We ran DFT (r2SCAN) on AcPt2Si2 (space group C2/m) and found that its mass density is 11.58 g/cc, its decomposition energy ΔE_d (compound minus competing phases) is 28 meV atom⁻¹, its cohesive energy per atom is 5.92 eV/atom and its N(E_F) is 0.42 per eV per atom.
We ran DFT (r2SCAN) on intermetallic LiPtAl2 (space group Fm-3m) and found that its mass density is 7.69 g/cc, its cohesive energy per atom is 4.50 eV/atom and its N(E_F) is 0.23 per eV per atom.
We ran DFT (r2SCAN) on BrNNp (space group P4/nmm) and found that its mass density is 8.57 g/cc and its cohesive energy per atom is 5.33 eV/atom.
We ran DFT-PBE on intermetallic LuRu (space group Pm-3m) and found that its mass density is 12.32 g/cc, its decomposition energy ΔE_d (compound minus competing phases) is -5 meV atom⁻¹, its cohesive energy per atom is 5.84 eV/atom and its N(E_F) is 1.09 per eV per atom.
When intermetallic LiSc2Ru (space group Fm-3m) is calculated with r²SCAN+rVV10, the mass density is 4.79 g/cc, the decomposition energy ΔE_d (compound minus competing phases) is 41 meV atom⁻¹, the cohesive energy per atom is 4.51 eV/atom and the N(E_F) is 0.70 per eV per atom.
When Ba2MnFeO6 (space group Fm-3m) is calculated with r²SCAN+U, the mass density is 6.42 g/cc, the decomposition energy ΔE_d (compound minus competing phases) is 85 meV atom⁻¹ and the N(E_F) is 0.42 per eV per atom.
We ran DFT (r2SCAN) on Ba2Sc3Rh9 (space group Immm) and found that its mass density is 8.35 g/cc, its decomposition energy ΔE_d (compound minus competing phases) is 77 meV atom⁻¹, its cohesive energy per atom is 5.16 eV/atom and its N(E_F) is 0.88 per eV per atom.
When intermetallic CaPd3 (space group Pm-3m) is calculated with DFT (r2SCAN), the mass density is 8.74 g/cc, the cohesive energy per atom is 4.12 eV/atom and the N(E_F) is 0.724 per eV per atom.
We ran DFT (r2SCAN) on lead tin telluride (Pb5Sn4Te10) (space group C2/m) and found that its mass density is 7.11 g/cc, its decomposition energy ΔE_d (compound minus competing phases) is 26 meV atom⁻¹, its cohesive energy per atom is 2.98 eV/atom and its N(E_F) is 0.04 per eV per atom.
We ran r²SCAN+rVV10 on Ca3Y8N9H2 (space group C2/m) and found that its mass density is 4.89 g/cc, its cohesive energy per atom is 5.71 eV/atom and its N(E_F) is 0.207 per eV per atom.
We ran r²SCAN+rVV10 on intermetallic LiRu2Al3 (space group P4/mmm) and found that its mass density is 5.86 g/cc, its cohesive energy per atom is 4.94 eV/atom and its N(E_F) is 0.24 per eV per atom.
We ran r²SCAN-D4 on GaSc[Rh(CN)6]2 and found that its mass density is 1.86 g/cc and its diameter of the largest sphere that fits in the pores is 3.83 Å.
When K2Pd3Sb (space group R-3m) is calculated with DFT (r2SCAN), the mass density is 6.66 g/cc, the decomposition energy ΔE_d (compound minus competing phases) is -22 meV atom⁻¹, the cohesive energy per atom is 3.13 eV/atom and the N(E_F) is 0.25 per eV per atom.
When OPoTh (space group P4/nmm) is calculated with DFT (r2SCAN), the mass density is 9.70 g/cc, the decomposition energy ΔE_d (compound minus competing phases) is -94 meV atom⁻¹ and the cohesive energy per atom is 6.37 eV/atom.
We ran r²SCAN+rVV10 on NbSn2 (space group Fddd) and found that its mass density is 8.21 g/cc, its decomposition energy ΔE_d (compound minus competing phases) is -24 meV atom⁻¹, its cohesive energy per atom is 4.73 eV/atom and its N(E_F) is 0.53 per eV per atom. When it is measured, the density is 8.08 g/cm³.
We ran DFT (r2SCAN) on intermetallic Hf3Nb3Sn2 (space group R32) and found that its mass density is 10.87 g/cc, its decomposition energy ΔE_d (compound minus competing phases) is 71 meV atom⁻¹, its cohesive energy per atom is 5.82 eV/atom and its N(E_F) is 1.26 per eV per atom.
We ran r²SCAN+rVV10 on calcium cadmium sulfide (Ca3CdS4) (space group Pm-3m) and found that its mass density is 3.38 g/cc, its decomposition energy ΔE_d (compound minus competing phases) is 29 meV atom⁻¹ and its cohesive energy per atom is 4.57 eV/atom.
When tungsten arsenide (WAs2) (space group C2/m) is calculated with DFT (r2SCAN), the mass density is 10.86 g/cc, the decomposition energy ΔE_d (compound minus competing phases) is 17 meV atom⁻¹, the cohesive energy per atom is 4.63 eV/atom and the N(E_F) is 0.35 per eV per atom.
We ran DFT-PBE on cesium platinum antimonide (CsPtSb) (space group P6_3/mmc) and found that its mass density is 6.96 g/cc, its decomposition energy ΔE_d (compound minus competing phases) is 48 meV atom⁻¹, its cohesive energy per atom is 3.35 eV/atom and its N(E_F) is 0.90 per eV per atom.
When potassium molybdenum oxide (K2MoO4) (space group Pna2_1) is calculated with DFT (r2SCAN), the mass density is 3.03 g/cc, the decomposition energy ΔE_d (compound minus competing phases) is 12 meV atom⁻¹ and the cohesive energy per atom is 4.94 eV/atom. Measurements on K2MoO4 (monoclinic, C2/m) find a density of 3.105 g/cm³ (X-ray powder diffraction).
When intermetallic BaPrNi2 (space group Pmmn) (non-spin-polarized) is calculated with DFT (r2SCAN), the mass density is 5.92 g/cc and the N(E_F) is 0.826 per eV per atom.
When wurtzite-kesterite Cu2GeO4Zn is calculated with DFT (r2SCAN), the mass density is 5.81 g/cc, the decomposition energy ΔE_d (compound minus competing phases) is 141 meV atom⁻¹ and the cohesive energy per atom is 4.22 eV/atom.
We ran DFT (r2SCAN) on uranium platinum silicide (UPt2Si2) (space group P4/nmm) and found that its mass density is 12.97 g/cc, its decomposition energy ΔE_d (compound minus competing phases) is -104 meV atom⁻¹, its cohesive energy per atom is 6.21 eV/atom and its N(E_F) is 0.48 per eV per atom.
When TaMnFeSi (space group F-43m) is calculated with DFT (r2SCAN), the mass density is 10.92 g/cc, the decomposition energy ΔE_d (compound minus competing phases) is 126 meV atom⁻¹ and the cohesive energy per atom is 5.44 eV/atom.